Computed values

## Hf1 N4 Y2 Zr1 (P2/m), neutral Zr_Hf center, 32-atom supercell
r²SCAN+SOC results
density of states N(E) averaged over approximately EF ± 0.4 eV: 0.222 states/eV per atom

## Al4 La2 Ni1 Pt3 (P-4m2)
r2SCAN results
density of states N(E) averaged over approximately EF ± 0.4 eV: 0.695 states/eV per atom

## Al10 Ni1 Pt1 Ti2 (I4/mmm)
r2SCAN results
density of states N(E) averaged over approximately EF ± 0.4 eV: 0.446 states/eV per atom
mixing enthalpy with respect to P4/mmm TiNiAl5 and P4/mmm TiPtAl5: 1.750 meV atom⁻¹

## CdSe (Fm-3m)
HSE06 results
remark: doubtful: the average over energy may be far from the value at the Fermi level itself, and can even change the other way
density of states N(E) averaged over approximately EF ± 0.4 eV: 0.128 states/eV per atom

## CdO (Fm-3m)
WC results
remark: doubtful: the average over energy may be far from the value at the Fermi level itself, and can even change the other way
density of states N(E) averaged over approximately EF ± 0.4 eV: 0.292 states/eV per atom

## As1 Sc2 Te1 (P63/mmc), neutral As_i center, 32-atom supercell
r2SCAN results
remark: doubtful: the average over energy may be far from the value at the Fermi level itself, and can even change the other way
density of states N(E) averaged over approximately EF ± 0.4 eV: 0.459 states/eV per atom

## Cu6 O8 Sc1 (Fm-3m), neutral V_O center, 30-atom supercell
LDA results
density of states N(E) averaged over approximately EF ± 0.4 eV: 0.447 states/eV per atom

## γ-trititanium pentoxide, W_Ti center (site 1 of 2), with 4.17% tungsten
PBEsol results
density of states N(E) averaged over approximately EF ± 0.4 eV: 0.632 states/eV per atom

## Gd1 O1 Sn1 (P4/nmm)
r2SCAN results
remark: doubtful
density of states N(E) averaged over approximately EF ± 0.4 eV: 0.212 states/eV per atom

## ZrNbSe3Te (Pm)
BEEF-vdW results
density of states N(E) averaged over approximately EF ± 0.4 eV: 0.537 states/eV per atom

## Ag5 Ir1 Sc6 (Immm), Mg_Ag center (site 1 of 3), sublattice concentration 1/10
HSE06 results
density of states N(E) averaged over approximately EF ± 0.4 eV: 0.574 states/eV per atom

## WSnS2Se2, sheet
r²SCAN+SOC results
density of states N(E) averaged over approximately EF ± 0.4 eV: 0.337 states/eV per atom

## Co3 Ru5 (P3m1), Mo_Ru center (site 4 of 5), with 20% molybdenum
r2SCAN results
density of states N(E) averaged over approximately EF ± 0.4 eV: 0.980 states/eV per atom
spin polarization P close to the Fermi level: -14.53 %
total spin moment ms of the cell: 4.587 μB
highest spin magnetic moment among all atomic sites: 1.921 μB

## Mo1 V3 (Fm-3m), neutral v_V center (next to 8 V), 32-atom supercell
r²SCAN+D3(BJ)+SOC results
density of states N(E) averaged over approximately EF ± 0.4 eV: 1.276 states/eV per atom

## A15 Nb3Rh, Li_Rh center, sublattice concentration 1/8
PBEsol results
density of states N(E) averaged over approximately EF ± 0.4 eV: 0.918 states/eV per atom

## FeGe2 (iron digermanide) (I4/mcm), Sn_Fe center, sublattice concentration 1/8
PBEsol results
density of states N(E) averaged over approximately EF ± 0.4 eV: 0.583 states/eV per atom
spin polarization P close to the Fermi level: -15.82 %
total spin moment ms of the cell: 4.968 μB
highest spin magnetic moment among all atomic sites: 1.599 μB

## Co1 Ru3 Si4 Y2 (P-4m2), neutral Co_Ru center (site 3 of 3), 30-atom supercell
BEEF-vdW results
density of states N(E) averaged over approximately EF ± 0.4 eV: 0.469 states/eV per atom

## hcp nickel, Ir_Ni center, with 2.78% iridium
r2SCAN results
density of states N(E) averaged over approximately EF ± 0.4 eV: 1.371 states/eV per atom
spin polarization P close to the Fermi level: -76.53 %
total spin moment ms of the cell: 25.14 μB
highest spin magnetic moment among all atomic sites: 0.815 μB

## Cs1 In2 K1 Pb2 (P4mm), Sr_K center, sublattice concentration 1/4
HSE06 results
remark: doubtful
density of states N(E) averaged over approximately EF ± 0.4 eV: 0.188 states/eV per atom

## ScRhCu2 (P4/mmm), Fe substituting for Rh, 1 in 8
r²SCAN+rVV10 results
density of states N(E) averaged over approximately EF ± 0.4 eV: 0.218 states/eV per atom

## Pd2 Ta1 (Immm), Ti_Ta center, sublattice concentration 1/9
HISS results
density of states N(E) averaged over approximately EF ± 0.4 eV: 0.446 states/eV per atom

## Br2 I2 O1 W1 (C2/m), S_Br center, with 25% sulfur
HSE06 results
remark: doubtful
density of states N(E) averaged over approximately EF ± 0.4 eV: 0.402 states/eV per atom

## Ti2GeN (R-3m), Ga substituting for Ge, 1 in 7
TM results
density of states N(E) averaged over approximately EF ± 0.4 eV: 0.643 states/eV per atom

## Cu3 Ga1 Hf2 (Fmmm)
PBEsol results
density of states N(E) averaged over approximately EF ± 0.4 eV: 0.651 states/eV per atom